triclinic GaAl7P4As4 (P1, No. 1), neutral V_{P} defect (site 4 of 4), 32-atom cell, from the pure elements / DFT-r2SCAN / E_form 4.14 eV
trigonal lead germanate (Pb5Ge3O11) (P3, No. 143), Bi_{Pb} defect (site 7 of 9), 1 in 15 / DFT-r2SCAN / length of lattice vector a 10.27 Å / c 10.59 Å / doped-site bond distance d_avg, averaged over the 6 nearest neighbours 2.444 Å / ΔV/V (per-atom volumes) -1.436 %
trigonal platinum monoboride (PtB) (P-3m1, No. 164), (10-10) face, 15.9 Å film / r2SCAN+SOC / E_surf 1.62 J m-2
tetragonal iron silicide (Fe5Si) (P4/mmm, No. 123), (101) face, 10.6 Å film / SevenNet-0 (machine-learned potential) / E_surf 1.81 J m-2
hexagonal Mg5Ni intermetallic (P-62m, No. 189), neutral Mg_{Ni} defect, 36-atom cell / MS-B86bl / density of states N(E) averaged over approximately E_F ± 0.4 eV 0.395 states/eV per atom
triclinic potassium magnesium copper sulfide (KMgCuS2) (P-1, No. 2), As_{S} defect, 1 in 12 / DFT-PBEsol (remark: doubtful: it relaxed to a cell whose proportions differ from the given one's by over 8%) / calculated widest band gap in the vicinity of the Fermi level 1.663 eV / calculated ε(lowest unoccupied) − ε(highest occupied) 0.222 eV
orthorhombic vanadium carbide (V3C2) (Cmcm, No. 63), (010) face, 4.6 Å film / r2SCAN+rVV10 / density of states N(E) averaged over approximately E_F ± 0.2 eV 0.748 states/eV per atom
zirconium tin selenide (Zr4SnSe10), neutral V_{Se} defect (site 4 of 5) in a sheet, 30-atom cell, from the pure elements / optPBE-vdW (remark: doubtful: it includes the strain energy of another functional's geometry) / E_form 0.75 eV
MgLa3Al2 (P4/mmm), Zn substituting for Al, 1 in 8 / HISS / density of states N(E) averaged over approximately E_F ± 0.4 eV 0.546 states/eV per atom
rhombohedral Mg2RhAl3 intermetallic (R-3m, No. 166) / PET-OMat-S (machine-learned potential) / C44 57.83 GPa / ν_H 0.260
cubic ordered Mg0.25Cd0.75Te (P-43m, No. 215) / PBEsol+D3(BJ) / E_f -0.35 eV/atom
tetragonal Y2RhPd intermetallic (P4/mmm, No. 123), neutral V_{Pd} defect, 32-atom cell / DFT-r2SCAN / density of states N(E) averaged over approximately E_F ± 0.4 eV 0.551 states/eV per atom